First-principles data

According to HSE06, ZnCdVN₃ (space group Cm) has an onset of strong absorption (10 per μm) of 3.052 eV, a reflectance at 589 nm of 24.39 %, a refractive index at 589 nm of 2.952, an extinction coefficient at 589 nm of 0.000, a refractive index at 193 nm of 2.132 and an extinction coefficient at 193 nm of 1.873.
At the HSE06+D3 level, CO₂ (space group P4₂/mnm) (under 2 GPa) shows an onset of strong absorption (10 per μm) of 9.851 eV, a reflectance at 589 nm of 4.108 %, a refractive index at 589 nm of 1.508, an extinction coefficient at 589 nm of 0.000, a refractive index at 193 nm of 1.638 and an extinction coefficient at 193 nm of 0.000. When CO2 (solid, Pa-3) at ambient pressure is measured, the refractive index is 1.41 (at 589 nm).
According to r²SCAN0, TiSeS₄ (space group P2/m) (ε_biax = -3.6% in the (100) plane) has an onset of strong absorption (10 per μm) of 2.303 eV, a reflectance at 589 nm of 42.02 %, a refractive index at 589 nm of 4.685, an extinction coefficient at 589 nm of 0.066, a refractive index at 193 nm of 2.073 and an extinction coefficient at 193 nm of 3.002.
At the N12 level, LuPO₄ (space group I4₁/amd) (in the LuSbO₄ lattice) shows an onset of strong absorption (10 per μm) of 5.518 eV, a reflectance at 589 nm of 8.908 %, a refractive index at 589 nm of 1.851, an extinction coefficient at 589 nm of 0.000, a refractive index at 193 nm of 2.419 and an extinction coefficient at 193 nm of 0.819.
At the PBEsol level, MgV₂O₆ (space group C2/m) shows an onset of strong absorption (10 per μm) of 3.087 eV, a refractive index at 589 nm of 2.469, an extinction coefficient at 589 nm of 0.000 and a refractive index at 193 nm of 1.869.
At the HSE06 level, Al8N2AsP3Sb2 (space group C2) (on the lattice of Ga8N2AsP3Sb2) shows an onset of strong absorption (10 per μm) of 2.560 eV, a reflectance at 589 nm of 29.96 %, a refractive index at 589 nm of 3.419, an extinction coefficient at 589 nm of 0.007, a refractive index at 193 nm of 1.817 and an extinction coefficient at 193 nm of 2.531.
According to r2SCAN, Ba₄Ga₆O₁₂S (space group I4̄3m) has an onset of strong absorption (10 per μm) of 4.554 eV, a reflectance at 589 nm of 8.416 %, a refractive index at 589 nm of 1.817, an extinction coefficient at 589 nm of 0.000, a refractive index at 193 nm of 1.885 and an extinction coefficient at 193 nm of 0.482.
According to HSE06, AgBGeSe₄ (space group I4̄) has an onset of strong absorption (10 per μm) of 2.705 eV, a reflectance at 589 nm of 24.44 %, a refractive index at 589 nm of 2.956, an extinction coefficient at 589 nm of 0.000, a refractive index at 193 nm of 2.251 and an extinction coefficient at 193 nm of 1.645.
At the HSE06 level, 2H-WTe2 (space group P63/mmc) (-0.75% uniaxial strain along [11-20]) (remark: doubtful) shows an onset of strong absorption (10 per μm) of 1.740 eV.
At the DD-RSH-CAM level, Al4CO4 (space group Cmc21) (+4.5% shear strain between [010] and [100]) shows an onset of strong absorption (10 per μm) of 7.287 eV, a reflectance at 589 nm of 6.479 %, a refractive index at 589 nm of 1.683, an extinction coefficient at 589 nm of 0.000, a refractive index at 193 nm of 1.944 and an extinction coefficient at 193 nm of 0.000. In experiments on unstrained Al4CO4 (orthorhombic), the refractive index is 2.01 (at 589 nm, greatest principal value).
According to r²SCAN+D3(BJ), Kr (space group Fm3̄m) has an onset of strong absorption (10 per μm) of 8.714 eV, a reflectance at 589 nm of 3.400 %, a refractive index at 589 nm of 1.452, an extinction coefficient at 589 nm of 0.000, a refractive index at 193 nm of 1.564 and an extinction coefficient at 193 nm of 0.000. In the lab, Kr (solid, Fm-3m) shows a refractive index of 1.367 (at 589 nm, 67 K).
According to PBEsol, Na₂CdBr₄ (space group Cmmm) (-2.25% uniaxial strain parallel to [001]) has an onset of strong absorption (10 per μm) of 4.196 eV, a reflectance at 589 nm of 10.91 %, a refractive index at 589 nm of 1.987, an extinction coefficient at 589 nm of 0.000, a refractive index at 193 nm of 2.420 and an extinction coefficient at 193 nm of 1.283.
At the PBEsol level, Tl₄CdHgSi₂Te₈ (space group P4̄2m) shows an onset of strong absorption (10 per μm) of 1.379 eV, a reflectance at 589 nm of 43.85 %, a refractive index at 589 nm of 4.493, a refractive index at 193 nm of 1.042 and an extinction coefficient at 193 nm of 2.229.
According to mTASK, KCN (space group Cc) (under 1.5 GPa) has an onset of strong absorption (10 per μm) of 8.349 eV, a reflectance at 589 nm of 3.176 %, a refractive index at 589 nm of 1.434, an extinction coefficient at 589 nm of 0.000, a refractive index at 193 nm of 1.562 and an extinction coefficient at 193 nm of 0.000. Measurements on KCN (Fm-3m) at ambient pressure find a refractive index of 1.41 (single crystal, at 589 nm, 298 K).
According to DD-RSH-CAM, In2TaNbO8 (space group P2) has an onset of strong absorption (10 per μm) of 6.405 eV, a reflectance at 589 nm of 11.40 %, a refractive index at 589 nm of 2.019, an extinction coefficient at 589 nm of 0.000, a refractive index at 193 nm of 2.836 and an extinction coefficient at 193 nm of 0.158.
According to evGW0@PBEsol, Sc4TeSe5 (space group C2) has an onset of strong absorption (10 per μm) of 2.712 eV, a reflectance at 589 nm of 29.82 %, a refractive index at 589 nm of 3.406, an extinction coefficient at 589 nm of 0.001, a refractive index at 193 nm of 2.063 and an extinction coefficient at 193 nm of 2.076.